Calculated properties

[DFT (PBEsol)] Pb2ZnBeAs4 in #121: reflectance R at λ = 589 nm = 42.40 %, real refractive index (589 nm) = 3.447, optical constant k at λ = 589 nm = 2.041, real refractive index (193 nm) = 0.981, optical constant k at λ = 193 nm = 2.202
[PET-MAD-S 1.6 (machine-learned potential)] NbCr3Al2C2 in P3m1, -2% biaxial strain in the (0001) plane: volume = 11.6 Å³/atom
[PBEsol+SOC] CrTa2Ge3C6 in #156: N(E) within ~0.4 eV of E_F = 0.361 states/eV per atom, largest on-site spin moment = 1.916 Bohr magnetons, maximum on-site orbital magnetic moment (absolute value) = 0.020 Bohr magnetons
[DFT-LDA] SnZrSi4CGe5 in #146: N(E) within ~0.4 eV of E_F = 0.465 states/eV per atom
[r2SCAN meta-GGA] BaCaSnBiO6 in F-43m, at 12 GPa: lattice parameter along the a axis = 8.231 Å, volumetric mass density = 7.160 g/cm^3, average nearest-neighbor distance ⟨d_NN⟩ = 2.193 Å, shortest bond length from Ba to its first coordination sphere = 2.911 Å, longest Ba–neighbour distance in the first coordination sphere = 2.911 Å, ΔV/V_0 = -6.996 %
[rev-vdW-DF2] Ga2InAu2 in #194, ε = +3% along [0001], all other strain components zero: calculated energy band gap = 0.00 eV
[DFT (PBEsol)] SnPb7Se8 in #225: volume = 28.0 Å³/atom
[DFT (PBEsol)] Ag3O2 in R-3m: N(E) within ~0.2 eV of E_F = 0.793 states/eV per atom, Voigt–Reuss–Hill shear modulus = 7.14 GPa, E_VRH = 20.34 GPa, elastic modulus C11 = 53.00 GPa, elastic modulus C12 = 43.14 GPa, elastic modulus C13 = 36.79 GPa
[DFT (PBEsol)] MgHg4Se4Te in #44: enthalpy of formation = -0.34 eV/atom
[PET-OMat-S (machine-learned potential)] Ru3Al2Co7 in P3m1: Voigt–Reuss–Hill shear modulus = 105.6 GPa, E_VRH = 266.4 GPa, elastic modulus C11 = 328.5 GPa, elastic modulus C12 = 126.6 GPa, elastic modulus C13 = 102.5 GPa, elastic modulus C33 = 356.4 GPa
[rVV10] C14H12N2Se4 in P-1, at 2 GPa: calculated minimum direct band gap = 0.444 eV
[r2SCAN meta-GGA] TiHf2VO8 in C222, on the lattice of TiHf2NbO8: net spin moment = 0.08 μB/atom
[WC] Li2ZnSiS2Te2 in C2 (remark: doubtful: it includes the strain energy of another functional's geometry): enthalpy of formation = -0.72 eV/atom
[HSE06 hybrid DFT] antiperovskite Co3FeN, -1.2% [110] uniaxial strain: N(E) within ~0.2 eV of E_F = 0.083 states/eV per atom, spin polarisation near the Fermi level = -21.09 %, largest on-site spin moment = 3.407 Bohr magnetons
[SCAN+rVV10] PtPd2Yb in #123, (001) biaxial strain, ε = +1.6%: N(E) within ~0.2 eV of E_F = 0.826 states/eV per atom, Fermi velocity averaged over the Fermi surface = 3.847 10⁵ m/s, E_strain = 4.302 meV/atom, avg. in-plane stress (+ = tension) = 2.298 GPa
[SCAN] MoReS4 in P-6m2, at 1.5 GPa: N(E) within ~0.2 eV of E_F = 0.454 states/eV per atom, spin polarisation near the Fermi level = 42.67 %, largest on-site spin moment = 0.622 Bohr magnetons
[r²SCAN-L] Ni2CeP2 in #139, ε_biax = +1.6% in the (100) plane, all other strains zero (remark: doubtful: the average over energy may be far from the value at the Fermi level itself, and can even change the other way): N(E) within ~0.2 eV of E_F = 1.295 states/eV per atom
[r²SCAN+D3(BJ)] vanadium(III) fluoride in #12: enthalpy of formation = -3.15 eV/atom [experimental value: VF3 (R-3c): formation enthalpy = -319 kcal/mol (298 K)]
[HSE06+D3] AsTe2 in #12: calculated minimum direct band gap = 0.481 eV
[r2SCAN meta-GGA] Mg3Hg2Se4Te in #44: calculated energy band gap = 0.74 eV
[MS0] SnIrTe4 in #10 (remark: doubtful: it includes the strain energy of another functional's geometry): enthalpy of formation = -0.24 eV/atom
[HSE06+BSE] β-tridymite silica in #194, shear strain of +3.6% between the [1-100] and [0001] directions: lowest direct exciton binding energy = 1.378 eV, refractive index at λ = 589 nm from the Bethe–Salpeter equation = 1.496 [experimental value: unstrained SiO2 (tridymite, P63/mmc): refractive index = 1.47 (high-temperature polymorph); unstrained SiO2 (α-quartz, P3121): exciton binding energy = 0.6 eV (single crystal, approximate, absorption edge minus first exciton peak)]
[r2SCAN meta-GGA] Al3AgNiPtZr3 in #189: enthalpy of formation = -0.71 eV/atom
[HSE06 hybrid DFT] Ni6CoFe in #63, ε_biax = +1% in the (010) plane, all other strains zero: calculated energy band gap = 0.00 eV
[EAM (force field)] Cu3WTi4 in #123: elastic modulus C44 = 87.41 GPa, ν (Hill average) = 0.328, longitudinal sound velocity v_l (polycrystalline) = 5.147 km s⁻¹, v_t (polycrystal) = 2.607 km s⁻¹, Debye temperature (elastic) = 350.6 K
[DFT (PBEsol)] SrGeP2O8 in C2/m: photon energy at which the absorption coefficient reaches 10 μm⁻¹ = 5.483 eV, reflectance R at λ = 589 nm = 8.054 %, real refractive index (589 nm) = 1.792, optical constant k at λ = 589 nm = 0.000, real refractive index (193 nm) = 2.000, optical constant k at λ = 193 nm = 0.370
[DFT (PBEsol)] RhRuSr8O12 in #148: volume = 14.5 Å³/atom
[r2SCAN meta-GGA] AgNi3 in #25: enthalpy of formation = 0.28 eV/atom
[LAK] Ga4NP3 in #156, +2% [1-100] uniaxial strain: reflectance R at λ = 589 nm = 25.37 %, real refractive index (589 nm) = 3.022, optical constant k at λ = 589 nm = 0.150, real refractive index (193 nm) = 2.174, optical constant k at λ = 193 nm = 2.747
[DFT (PBEsol)] barium bismuthate in #221, P = 3 GPa: lattice parameter along the a axis = 4.328 Å, volumetric mass density = 8.074 g/cm^3, ΔV/V_0 = -2.433 % [experimental value: BaBiO3 (orthorhombic) at ambient pressure: density = 7.88 g/cm³]
[r2SCAN meta-GGA] B2 AlPd in #221, cell parameters taken from PdGa: incompressibility = 151 GPa
[r2SCAN meta-GGA] Pd3S in #63, (010) biaxial strain, ε = +2%: longest Pd–neighbour distance in the first coordination sphere = 2.430 Å, ε_zz (z normal to the (010) plane) = -1.808 %